Simulation summary

Ga4Mn4PdCo7 [No. 227], long dopant–dopant distance by DFT (r2SCAN) (remark: doubtful: it includes the strain energy of another functional's geometry) → defect pairing energy (negative when pairing is favourable) 0.269 eV
Ba4BO7 [No. 1], middle dopant pair by mBEEF (remark: doubtful: it includes the strain energy of another functional's geometry) → defect pairing energy (negative when pairing is favourable) -0.885 eV
FeAl9Ag2Ti4 [No. 8], long dopant–dopant distance by hybrid DFT (HSE06) (remark: doubtful: it includes the strain energy of another functional's geometry) → defect pairing energy (negative when pairing is favourable) 0.402 eV
Ir13AuRh2 [Pmma], middle pair by r²SCAN+SOC (remark: doubtful: it includes the strain energy of another functional's geometry) → defect pairing energy (negative when pairing is favourable) -0.027 eV
Ta3Re3S11Cl [P1], middle pair by r²SCAN+D3(BJ) (remark: doubtful: the reference from which the result counts may be unsound) → defect pairing energy (negative when pairing is favourable) 0.658 eV
In4Sr2O7N [No. 28], middle dopant pair by PET-OMat-S+D3(BJ) (machine-learned potential) (remark: doubtful: a label or description may not fit the structure that was computed) → defect pairing energy (negative when pairing is favourable) -0.010 eV
Nb11ReAl4 [Cc], far pair by PET-OMat-S (machine-learned potential) (remark: doubtful: the cell, or its vacuum, may be too small for this result) → defect pairing energy (negative when pairing is favourable) 0.057 eV
Al7Ga6Sr2Si [No. 1], long dopant–dopant distance by PET-MAD-S 1.6 (machine-learned potential) → defect pairing energy (negative when pairing is favourable) -0.060 eV
Mg3Zn18S9P2Te10 [Cm], far pair by DFT (PBEsol) (remark: doubtful: the k-mesh, or the interpolation on it, may be too coarse) → defect pairing energy (negative when pairing is favourable) -0.002 eV
RuFe4Si7 [No. 38], long dopant–dopant distance by PET-OMat-S (machine-learned potential) → defect pairing energy (negative when pairing is favourable) 0.246 eV
Zn4Ni4AuPd7 [No. 227], long dopant–dopant distance by PET-OMat-S (machine-learned potential) (remark: doubtful: the cells may differ in a second way, such as a distortion that only some of them made, so their differences needn't come from the stated change) → defect pairing energy (negative when pairing is favourable) 0.015 eV
Ni3Co3La3As5P [No. 1], middle dopant pair by HISS (remark: doubtful: it includes the strain energy of another functional's geometry) → defect pairing energy (negative when pairing is favourable) 0.244 eV
Cd4Mg4S2AsTe5 [No. 3], middle dopant pair by DFT (PBEsol) → defect pairing energy (negative when pairing is favourable) -0.005 eV
Sn6Rh6SbS5 [No. 1], near pair by hybrid DFT (HSE06) (remark: doubtful: it includes the strain energy of another functional's geometry) → defect pairing energy (negative when pairing is favourable) -0.378 eV
V7SiAl4C4 [P-3m1], middle pair by SOGGA11 (remark: doubtful: it includes the strain energy of another functional's geometry) → defect pairing energy (negative when pairing is favourable) 0.472 eV
MoNb5Ta2AsP7 [No. 8], middle dopant pair by optB86b-vdW (remark: doubtful: it includes the strain energy of another functional's geometry) → defect pairing energy (negative when pairing is favourable) 0.005 eV
Hf15Te10Br2 [No. 8], long dopant–dopant distance by DFT (PBEsol) (remark: doubtful) → defect pairing energy (negative when pairing is favourable) -0.015 eV
GaZn7Ag4Mg4 [No. 71], middle dopant pair by hybrid DFT (HSE06) (remark: doubtful: it includes the strain energy of another functional's geometry) → defect pairing energy (negative when pairing is favourable) 0.013 eV
Cd4P7Te [No. 1], long dopant–dopant distance by PET-OMat-S (machine-learned potential) → defect pairing energy (negative when pairing is favourable) 0.045 eV
AgZn8Se9 [No. 8], middle dopant pair by DFT (LDA) (remark: doubtful: it includes the strain energy of another functional's geometry) → defect pairing energy (negative when pairing is favourable) -0.045 eV
ScTa5Nb10C8 [P3m1], middle pair by CHGNet 0.3.0 (machine-learned potential) → defect pairing energy (negative when pairing is favourable) 0.022 eV
Pd8PtTe6 [Pm], middle pair by HISS (remark: doubtful: it includes the strain energy of another functional's geometry) → defect pairing energy (negative when pairing is favourable) -0.004 eV
Cu6As2PS7 [No. 6], long dopant–dopant distance by r²SCAN+SOC (remark: doubtful: it includes the strain energy of another functional's geometry) → defect pairing energy (negative when pairing is favourable) -0.098 eV
Be25As2Te27 [No. 44], near pair by DFT (r2SCAN) (remark: doubtful) → defect pairing energy (negative when pairing is favourable) -1.925 eV
AgMg7Si4 [No. 2], near pair by HSEsol (remark: doubtful: it includes the strain energy of another functional's geometry) → defect pairing energy (negative when pairing is favourable) 0.093 eV
Y3CuSnSeS6 [P1], middle pair by DFT (PBEsol) → defect pairing energy (negative when pairing is favourable) -0.046 eV
Au2Zn13Cd3Se12Te6 [No. 1], long dopant–dopant distance by r²SCAN+rVV10+SOC (remark: doubtful: it includes the strain energy of another functional's geometry) → defect pairing energy (negative when pairing is favourable) 0.057 eV
LuY7AsP3Te4 [No. 12], long dopant–dopant distance by HSE12 (remark: doubtful: it includes the strain energy of another functional's geometry) → defect pairing energy (negative when pairing is favourable) 0.014 eV
Mg2Cd4Hg2AsTe7 [P1], close pair by SCAN+rVV10 (remark: doubtful: it includes the strain energy of another functional's geometry) → defect pairing energy (negative when pairing is favourable) -0.026 eV
In8Au7AgHf8 [No. 42], near pair by MS-B86bl (remark: doubtful: it includes the strain energy of another functional's geometry) → defect pairing energy (negative when pairing is favourable) 0.000 eV
Hg2Zn6SeS7 [Cm], close pair by r²SCAN+SOC (remark: doubtful: it includes the strain energy of another functional's geometry) → defect pairing energy (negative when pairing is favourable) 0.070 eV
Mo15Sr [No. 166], long dopant–dopant distance by rev-vdW-DF2 (remark: doubtful: it includes the strain energy of another functional's geometry) → defect pairing energy (negative when pairing is favourable) 0.204 eV